Calculated properties

r2SCAN gives a fluorine interstitial in monoclinic HfO2 [P21/c, #14] (total magnetization (μB): 1 for q = 0, 0 for q = -1, metastable minimum for q = -1) (remark: the host also self-traps holes; such energies were too low in their lab check) an optical ionization energy (vertical) for hole detrapping from charge 0 of 2.71 eV.
r2SCAN gives an arsenic atom occupying a nitrogen lattice site in β-Si3N4 (3-fold Si-coordinated N site, mean distance 1.74 Å, total magnetic moment 0 μB for q = -2 and 1 μB for q = -3) (remark: it has rearranged away from the named sites; one charge is never the lowest (negative U); such energies were too low in their lab check) an E_opt (vertical), electron photoionization to the conduction band from charge -3 of 1.51 eV and a vertical photoluminescence energy for hole capture at charge -3 of 3.48 eV.
HISS gives a gallium atom occupying an aluminum lattice site in alpha-Al2O3 [R-3c, #167] (net magnetization 0 μB (q = 0), 1 μB (q = -1)) (remark: one charge is never the lowest (negative U); such values missed their lab check) an E_opt (vertical), electron photoionization to the conduction band from charge -1 of 3.01 eV and a vertical photoluminescence energy for hole capture at charge -1 of 6.43 eV.
DD-r²SCAN predicts that a potassium interstitial in alpha-quartz SiO2 [P3221, #154] (net magnetization 0 μB (q = +1), 1 μB (q = 0)) (remark: one charge is never the lowest (negative U); such values missed their lab check) has an E_opt (vertical), electron photoionization to the conduction band from charge 0 of 4.85 eV and a vertical photoluminescence energy for hole capture at charge 0 of 5.73 eV.
HSE06 gives a technetium atom occupying a gallium lattice site in InGaZnO4 [P2/m, #10] (cation-ordered structure, total magnetic moment 3 μB for q = +1 and 4 μB for q = 0) (remark: such energies were too low in their lab check) an E_opt (vertical), electron photoionization to the conduction band from charge 0 of 1.68 eV and a vertical photoluminescence energy for hole capture at charge 0 of 1.34 eV.
r2SCAN predicts that an iron atom occupying an indium lattice site in bixbyite In2O3 [Ia-3, #206] (6-fold O-coordinated In site, mean distance 2.19 Å, total magnetic moment 4 μB for q = +1 and 5 μB for q = 0) (remark: the host also self-traps holes; such energies were too low in their lab check) has an optical ionization energy (vertical) for hole detrapping from charge +1 of 1.65 eV.
r2SCAN gives a substitutional palladium impurity in c-Si (net magnetization 0 μB (q = 0), 1 μB (q = -1)) (remark: the spin is unsure; such energies were too low in their lab check) an E_opt (vertical), electron photoionization to the conduction band from charge -1 of 0.22 eV and a vertical photoluminescence energy for hole capture at charge -1 of 0.55 eV.
r2SCAN gives nitrogen on the gallium site in α-GaN (net magnetization 1 μB (q = -1), 2 μB (q = -2)) (remark: the spin is unsure; such energies were too low in their lab check) an E_opt (vertical), electron photoionization to the conduction band from charge -2 of 0.77 eV and a vertical photoluminescence energy for hole capture at charge -2 of 1.60 eV.
r2SCAN gives a fluorine interstitial in zinc-blende SiGe (ordered-alloy cell, N↑ − N↓ equivalent to 0 μB with defect charge +1 and 1 μB with defect charge 0) (remark: the same atoms are lower as another defect; one charge is never the lowest (negative U); such energies were too low in their lab check) an E_opt (vertical), electron photoionization to the conduction band from charge 0 of 0.46 eV and a vertical photoluminescence energy for hole capture at charge 0 of 0.31 eV.
DD-r²SCAN gives In on Zr's site in monoclinic ZrO2 [P21/c] (net spin 2 μB at charge +1 and 1 μB at charge 0) (remark: the same atoms are lower as another defect; the host also self-traps holes; such values missed their lab check) an optical ionization energy (vertical) for hole detrapping from charge +1 of 2.11 eV.